Calculated properties

[r2SCAN] diamond cubic Si (Fd-3m, #227), Ge substitutional complexed with O in an interstitial position (Ge_{Si}–O_{i}), charge 0, C1 but nearly Cs symmetry, atom: the defect's O, with 2 Si as neighbours: highest local vibrational mode (LVM) frequency with only this atom allowed to move = 1039 cm^-1, Einstein wavenumber along the intermediate principal axis (all other atoms fixed) = 167 cm^-1, lowest vibrational wavenumber from the single-atom partial Hessian (all other atoms frozen) = 124 cm^-1
[r2SCAN] monoclinic HfO2 (P21/c, #14), C replacing O complexed with In replacing Hf (C_{O}–In_{Hf}), charge +3, at a 3-fold site of O, C1 symmetry, local vibrational mode: the 3rd highest of 3 (remark: its lab check passed, but had no case like this; the structure may be metastable in r2SCAN): harmonic frequency ω = 871 cm^-1, harmonic vibrational wavenumber after ¹²C → ¹³C isotopic substitution of the defect's C = 854 cm^-1
[r2SCAN] amorphous In-Ga-Zn oxide (In:Ga:Zn = 1:1:4), O atom (bonded to 1 Ga and 3 Zn; 3.81 Å from the defect) at an O vacancy holding one H (charge -1; as H on metal; the missing O was bonded to 4 Zn; nearest metals Zn at 1.9 Å, Zn at 2.1 Å, Zn at 2.1 Å, Zn at 2.8 Å and Zn at 3.0 Å) (remark: not checked against measurements; a learned potential made the glass; it may ionize in a larger cell; metals trap two of the electrons, and in HSE06 such forms are almost never as stable as charge +1; without the cell's charged background, about 0.2 eV higher per unit of positive charge; with the core hole its sign may differ): O 1s binding energy shift in the initial-state approximation, relative to the O mean in the pristine film = 0.83 eV, O 1s BE shift (initial state only, same atom, defective minus pristine) = 0.18 eV
[PBEsol ΔSCF on r2SCAN+rVV10 geometries] bare Ir(111) surface, Cl atom (bonded to Hf) of intact adsorbed HfCl4, 0.98 nm⁻² coverage (remark: not checked against measurements; a charge-transfer final state, so the main line may lie higher): Cl 2p3/2 XPS chemical shift referenced to Cl bonded to Hf in the free HfCl4 molecule after addition of the adsorbate-free surface's work function = -2.28 eV
[r2SCAN+rVV10 with HSE06 band edges] zinc-blende InAs, Ca replacing In (Ca_{In}) (remark: this method missed its lab check): highest thermodynamically stable charge state = 0.00 e, lower end of the stable charge-state range = -1 e
[optB88-vdW//r2SCAN+rVV10] amorphous SiO2 with 4.1 OH per 100 Å² of surface, reaction aniline → NHPh* + H* (by N-H scission, opening one of the surface's Si-O bonds), in-plane cell area 1.45 nm² (remark: r2SCAN+rVV10 missed its lab check on barriers; one patch of a glass that a learned potential made; the slab has a lower form): transition-state energy relative to the adsorbed state = 1.77 eV, transition-state energy referenced to the reactants at infinite separation = 0.47 eV
[harmonic transition-state theory on RPBE//rev-vdW-DF2] reaction Zr(N(CH3)2)4* → Zr(N(CH3)2)3* + N(CH3)2* on Si-terminated ZrSi2(021) (axes c < a < b): log₁₀(k_−1/s⁻¹), reverse step, per site with θ = 1 for each reacting adsorbate, T = 300 °C = 3.1, log10 of the reactive sticking coefficient at 300 °C = -15.3
[rev-vdW-DF2] the reaction TiCl4(g) + 14/3 Al(CH3)2Cl(g) + 7/2 H2(g) → TiAl(s) + 7/3 Al(CH3)Cl2(g) + 4/3 AlCl3(g) + 7 CH4(g) (remark: this method missed its lab check, putting depositions too far uphill): ΔE_el for the reaction = -4.28 eV, Gibbs reaction energy at 200 °C, all gases at 1 bar each = -3.87 eV, Gibbs reaction energy at 300 °C, all gases at 1 bar each = -3.90 eV, Gibbs reaction energy at 400 °C, all gases at 1 bar each = -3.90 eV
[LC-ωPBE-D3(BJ)/SMD//B3LYP-D4] breaking of the Si-C bond in a cluster model of SiC or SiCO, Si(OH)3-CH2SiH3, through acid hydrolysis with H3O⁺ in water, 2 extra explicit H2O, [etchant] = 1 M, dissociative mechanism (remark: this method missed its lab check; probably too high, as the hydronium must stay beside the bond): Gibbs energy change ΔG for forming the prereaction complex from the separated reactants at 25 °C = 29.2 kJ/mol, G(TS1) − G(separated reactants) for H transfer at 25 °C = 150.8 kJ/mol, IM1 Gibbs energy minus the sum of the isolated reactant Gibbs energies (bond unbroken, T = 25 °C) = 128.6 kJ/mol, free energy of INT2 (bond broken, no replacement group bound) with respect to the isolated reactants at 25 °C = 109.7 kJ/mol, Gibbs energy of the third activated complex (Si-O bond forming) minus the summed Gibbs energies of the individual reactants at 25 °C = 127.3 kJ/mol, product-complex free energy at 25 °C, referenced to the free reactants = -46.3 kJ/mol
[PBEsol] Co6 adsorbed on single-layer 1T-PtSe2, most favorable adsorption geometry found, cluster unreacted with the surface (remark: the same calculation in r2SCAN+rVV10 missed its lab check; a larger cell may hold a lower, longer shape; rests on an intact structure that is metastable against reacting with the surface; the program warned about an electronic state; a cluster changed between flat and heaped in this method; the flat form isn't level): average adatom–adatom binding energy per atom of the cluster, isolated-adatom reference (positive = attractive) = 0.82 eV, energy required to detach a single atom from the cluster onto the bare surface as an isolated adatom = 1.28 eV, formation energy per atom relative to the bulk metal = 1.93 eV, cohesive energy per atom of the adsorbed cluster, including its bonding to the surface, vs. free atoms (positive = bound) = 3.88 eV, energy cost of dividing into two surface-bound clusters with 4 and 2 atoms = 1.99 eV
[PBE0-D3(BJ)//ωB97X-D3(BJ)] dissociation of gaseous AlCl(OSiH3) into AlCl and SiH3O (remark: not checked against measurements): ΔE_diss(0 K) = 3.65 eV
[r2SCAN] N on O's site in amorphous In-Ga-Zn oxide (In:Ga:Zn = 4:2:3), charge 0, with N bonded to In at 2.12 Å, In at 2.15 Å, In at 2.20 Å (remark: a learned potential made the glass): Bader charge on that N atom = -1.13 e
[binary-encounter-Bethe (BEB) theory on Hartree-Fock orbitals with an ωB97M-V threshold] gaseous CuCl(N2), name: chloro(dinitrogen)copper (remark: not checked against measurements; Hartree-Fock's electronic state may differ from DFT's): total electron-impact ionization cross section at the peak = 8.83 Å², electron energy E_max at peak ionization cross section = 89 eV
[r2SCAN+rVV10] Al4 cluster on defective freestanding 1L-MoS2, with 1 of every 16 top-face S atoms missing, minimum-energy surface-parallel geometry (remark: the flat form isn't level): shortest Al-Al bond length in the cluster = 2.66 angstrom, d_min to surface S = 2.53 angstrom, Bader charge transfer from the cluster to the support (positive when the cluster loses electrons) = 2.74 e, total Hirshfeld spin moment of the cluster = 0.0 μ_B, adhesion energy from a single-point free-cluster reference at the supported geometry (positive if bound) = 5.83 eV
[r2SCAN] tetragonal (P42/nmc) HfO2 with Pb on 6.25% of the cation sites and compensating vacancies on 3.12% of the O sites, stress-free, one quasi-random Hf30Pb2O62 cell (remark: the same calculation in r2SCAN+rVV10 missed its lab check; the tetragonal cell is distorted, and is tetragonal only on average): energy relative to the polar orthorhombic Pca2_1 phase = 19.8 meV per formula unit
[HISS + transition-state theory with r2SCAN prefactors] interstitial H in non-crystalline Ga-Zn oxide of metal ratio Ga:Zn = 1:2, S3 (156-atom structural model) (remark: a learned potential made the glass; the activation energy is too high, to judge by measurements): diffusion activation energy of the defect (charge state +1, 100–400 °C) = 1.71 eV, common logarithm of the pre-exponential diffusion constant D₀ in cm² s⁻¹, charge state +1, 100 to 400 °C = 0.0
[rev-vdW-DF2] 5-layer stack of WS2 in AbA BcB CbC AcA CbC stacking, stacking notation starts at the bottom, capitals mark anions (remark: not checked against measurements): interlayer gap d between layers 1 and 2 from the bottom, measured between facing atomic planes = 3.051 angstrom, interlayer gap d between layers 2 and 3 from the bottom, measured between facing atomic planes = 3.055 angstrom, interlayer gap d between layers 3 and 4 from the bottom, measured between facing atomic planes = 3.050 angstrom, interlayer gap d between layers 4 and 5 from the bottom, measured between facing atomic planes = 3.051 angstrom
[HSE06 on r2SCAN+rVV10 geometries] monoclinic Al:HfO2 (space group P21/c) with 6.25% Al on the cation sublattice, 1.56% compensating vacancies on the O sublattice and sequential dopant filling of adjacent cation layers perpendicular to the polar phase's c axis, no applied stress or strain, modeled with a Hf30Al2O63 cell (remark: not checked against measurements): computed E_gap (counting any defect levels) = 5.71 eV
[r2SCAN+rVV10] 6-cation-layer rutile (P42/mnm) SnO2(101) slab in vacuum, each surface carrying 1 added HCl per 27 Å² (remark: not checked against measurements): effective co-ordination number of cation layer 1, counting inwards from each face and averaging the two = 5.4, effective co-ordination number of cation layer 2, counting inwards from each face and averaging the two = 6.0, effective co-ordination number of cation layer 3, counting inwards from each face and averaging the two = 6.0
[ωB97M-V//ωB97X-D3(BJ)] anion dissociation (WO(OH)⁻ → W(OH) + O⁻, gas phase) (remark: not checked against measurements; a ground state's spin is unsure): E_diss at 0 K = 7.50 eV
[HSE06 on r2SCAN geometries] low-density a-InGaZnO4 model with ρ = 4.75 g·cm⁻³, O atom (neighbours Zn at 1.98 Å (which has 4 O), In at 2.05 Å (5 O), In at 2.05 Å (2 O); 3.23 Å from the defect) at an O vacancy holding one H (charge 0; as H on metal; the missing O was bonded to 2 In and 1 Ga; nearest metals Ga at 1.8 Å, In at 2.0 Å, In at 3.0 Å, Zn at 3.1 Å and In at 3.8 Å) (remark: a learned potential made the glass; this form is never the stable one in HSE06): atomic s spin population ρ_s in the PAW sphere = 0.007 electrons, p spin population ρ_p inside the atom's PAW sphere = 0.101 electrons
[rev-vdW-DF2] RuCp2 adsorbed on bare RuAl(110), not dissociated, surface concentration 1.00E14 cm-2 (remark: at best metastable, as a reacted form is lower in r2SCAN+rVV10): shortest C_ads–Ru_surf bond distance = 2.42 angstrom
[r2SCAN+rVV10] tetragonal P42/nmc ZrO2 with Gd substituting 6.25% of the cation sites and F substituting 3.12% of the anion sites, no applied stress, one SQS realization with cell contents Zr30Gd2O62F2: volume per cation site = 34.07 Å³
[r2SCAN] alpha-Al2O3 (R-3c, #167), C replacing Al complexed with Cl replacing O (C_{Al}–Cl_{O}), charge +2, C1 symmetry, local vibrational mode: the highest of 3, mainly a stretch of O-C (remark: its lab check passed, but had no case like this): change in harmonic wavenumber when the defect's carbon-12 atom is replaced by carbon-13 = -42.4 cm^-1, harmonic wavenumber shift Δν for ¹⁸O-for-¹⁶O substitution at one oxygen atom 1.29 Å from the defect's carbon = -13.3 cm^-1